Computed values

DyMg3 (Fm-3m, #225) was studied in GGA-PBEsol (remark: not the ground state; doubtful: the run may have ended in a false, metastable or unconverged electronic or spin state), where its energy of formation equals 0.0 eV per atom.
Within GGA-PBEsol, Bi2SnBa (Cmcm, #63) is found to have an energy of formation of -0.5 eV per atom.
Sn2TiMnY (I-4m2, #119) was studied in AM05 (remark: doubtful: it includes the strain energy of another functional's geometry), where its energy of formation equals -0.3 eV per atom.
Within GGA-PBEsol, Al4Pt5PdCa2 (Cmmm, #65) is found to have an energy of formation of -1.0 eV per atom.
Within PET-OMat-S (machine-learned potential), Hf2FeIn (P4/mmm) is found to have an energy of formation of -0.2 eV per atom.
Within HSE, Pd2ZrMg (P6_3/mmc, #194) is found to have an energy of formation of -0.8 eV per atom.
Within GGA-PBEsol, Cu2C2N2SeS (Pm) is found to have an energy of formation of 0.2 eV per atom.
Within GGA-PBEsol, AlGaIr4Mn2 (P4/mmm, #123) is found to have an energy of formation of -0.4 eV per atom.
Within SevenNet-0 (machine-learned potential), Ga2Li2Se3Te (C2, #5) is found to have an energy of formation of -0.8 eV per atom.
Within optPBE-vdW, HfSe2 (Pnma) is found to have an energy of formation of -1.1 eV per atom.
Within r2SCAN-L, Bi3S3Te2 (I4/mmm, #139) (remark: doubtful: it includes the strain energy of another functional's geometry) is found to have an energy of formation of -0.1 eV per atom.
Within r²SCAN, Hf2TaCoSi4 (Pmm2) is found to have an energy of formation of -0.3 eV per atom.
Cu2CdO3 (Cmmm, #65) was studied in BLYP (remark: doubtful: it includes the strain energy of another functional's geometry), where its energy of formation equals -0.6 eV per atom.
Within DFT-LDA, Ta2MgS4 (Imm2, #44) (remark: doubtful: it includes the strain energy of another functional's geometry) is found to have an energy of formation of -1.4 eV per atom.
Hf2Ru3N5 (I4/mmm) was studied in GGA-PBEsol, where its energy of formation equals -0.5 eV per atom.
Within HSE, Bi4SeS (P-3m1, #164) (remark: doubtful: it includes the strain energy of another functional's geometry) is found to have an energy of formation of -0.1 eV per atom.
Within MS0, Sn2Zr3S3Se7 (P3m1, #156) (remark: doubtful: it includes the strain energy of another functional's geometry) is found to have an energy of formation of -1.1 eV per atom.
Within HSE, Cu7Ir3 (Cm, #8) (remark: doubtful: it includes the strain energy of another functional's geometry) is found to have an energy of formation of 0.1 eV per atom.
LaCu2NaSb2 (P-3m1, #164) was studied in r²SCAN, where its energy of formation equals -0.7 eV per atom.
Within r2SCAN+D3(BJ), CuSrSF (P4/nmm, #129) is found to have an energy of formation of -2.4 eV per atom.
CrGeO3 (Pmma, #51) (moments aligned ferromagnetically) was studied in HSE (remark: doubtful: it includes the strain energy of another functional's geometry), where its energy of formation equals -1.7 eV per atom.
Within SCAN, Ga2PdSc2 (P4/mbm, #127) (remark: doubtful: it includes the strain energy of another functional's geometry) is found to have an energy of formation of -0.9 eV per atom.
Cr2Rh3 (I4/mmm) was studied in TPSS (remark: doubtful: it includes the strain energy of another functional's geometry), where its energy of formation equals 0.0 eV per atom.
Within vdW-DF-C09, Sn3Hg3Se2Te4 (C2/m) (C2/m order with 33% unlike pairs) (remark: doubtful: it includes the strain energy of another functional's geometry) is found to have an energy of formation of -0.3 eV per atom.
Within revTPSS, CuRb2Cs3SbP (R3m, #160) (remark: doubtful: it includes the strain energy of another functional's geometry) is found to have an energy of formation of -0.3 eV per atom.
GaMnIrFe (F-43m, #216) was studied in r2SCAN+rVV10, where its energy of formation equals -0.3 eV per atom.
Zn4Pd4MgLi3 (Cm, #8) was studied in SevenNet-l3i5 (machine-learned potential), where its energy of formation equals -0.5 eV per atom.
Within WC, HgKRbSb (F-43m, #216) (remark: doubtful: it includes the strain energy of another functional's geometry) is found to have an energy of formation of -0.3 eV per atom.
Within GGA-PBEsol, BaTi2ZrO6 (P4/mmm) is found to have an energy of formation of -2.9 eV per atom.
CrTa4NbB6 (P2/m) was studied in r2SCAN+rVV10, where its energy of formation equals -0.5 eV per atom.
Within SCAN+rVV10, KRb2NF6 (Fm-3m, #225) is found to have an energy of formation of -1.8 eV per atom.
NbTlBa2O6 (I4/m, #87) was studied in GGA-PBEsol, where its energy of formation equals -2.5 eV per atom.